DFT results

[r²SCAN+rVV10] LiNa2Br3 [Immm]: computed band gap = 5.2 eV
[r2SCAN] SnHfGe2O7 [C2]: effective hole mass 2° away from the [101] direction = 1.2 m_0, hole effective mass along [010] = 3.8 m_0, effective hole mass 20° away from the [10−1] direction = 7.6 m_0
[r2SCAN] InSr2N2 [Cmce]: 5s orbital population per In atom (occupied states) = 1.1, centre of gravity of the occupied In 5s states with respect to the Fermi energy = -5.42 eV, 5p orbital population per In atom (occupied states) = 1.7, centre of gravity of the occupied In 5p states with respect to the Fermi energy = -2.35 eV, 2p orbital population per N atom (occupied states) = 4.5, centre of gravity of the occupied N 2p states with respect to the Fermi energy = -1.19 eV
[r2SCAN] BiYCaSrO6 [P-1]: 44 component of the elastic stiffness tensor in Voigt notation = 69.3 GPa, 55 component of the elastic stiffness tensor in Voigt notation = 61.0 GPa, 66 component of the elastic stiffness tensor in Voigt notation = 76.6 GPa, 14 component of the elastic stiffness tensor in Voigt notation = -1.8 GPa, 15 component of the elastic stiffness tensor in Voigt notation = 1.6 GPa, 16 component of the elastic stiffness tensor in Voigt notation = 8.2 GPa
[r2SCAN] La8CoRuRh2 [P2/m]: Ru quadrupolar coupling constant C_Q (absolute value) = 44.8 MHz, max. NQR freq. (Ru) = 13.2 MHz, EFG V_zz (Rh) = 3.77 ×10²¹ V/m², η_Q(Rh) = 0.90
[r2SCAN] AuPdCa2 [P21/m]: unscreened free-carrier plasma energy ħω_p = 4.31 eV, minimum principal-axis bare plasma energy ħω_p,min = 3.45 eV, position of the lowest plasmon resonance = 8.50 eV, quasi-static Q_LSPR (−ε_1/ε_2) at 633 nm = 0.30, solar absorptance α_s (opaque) = 44 %, visible transmittance T_vis at a film thickness of 10 nm = 35 %
[r2SCAN] Mn9Ta2Zr [R-3m]: incompressibility = 89 GPa
[r2SCAN] Mo2AsS2 [P21/m]: average imaginary part of the interband relative permittivity (800–2500 nm) = 14
[r2SCAN] Cu2RuY8 [C2/m] (remark: metallic, and in good metals electrons carry most of the heat): bulk/shear modulus ratio = 2.44, speed of longitudinal sound waves = 4.02 km/s, v_t = 2.07 km/s, v_m = 2.32 km/s, Debye temperature = 234 K, amorphous limit of the lattice thermal conductivity = 0.52 W/(m K)
[r²SCAN+rVV10] AgSr6N [C2/m]: ħω_p = 2.03 eV, √⟨v_F²⟩ = 3.24 ×10⁵ m/s, ρ_0λ product = 41.8 ×10⁻¹⁶ Ω m², lowest Drude plasma frequency = 1.41 eV, plasma frequency along the direction where it is highest = 2.54 eV, resistivity scaling figure of merit ρλ for the best axis = 27.3 ×10⁻¹⁶ Ω m²
[r²SCAN+U] Na2NiCrF7 [Imma]: density of states effective mass for electrons = 5.6 m_0, effective density of states in the conduction band at room temperature = 3.3e+20 cm^-3, E(next same-spin CB) − E(lowest CB) = 0.00 eV, energy of the opposite-spin conduction band minimum above the CBM = 0.91 eV, hole effective mass m_p* = 25 m_0, hole density-of-states effective mass = 20 m_0
[r²SCAN+U] crednerite MnCuO2: Mn quadrupolar coupling constant C_Q (absolute value) = 19.6 MHz, max. NQR freq. (Mn) = 5.78 MHz, EFG V_zz (O) = -3.50 ×10²¹ V/m², η_Q(O) = 0.77, O quadrupolar coupling constant C_Q (absolute value) = 2.17 MHz, max. NQR freq. (O) = 0.596 MHz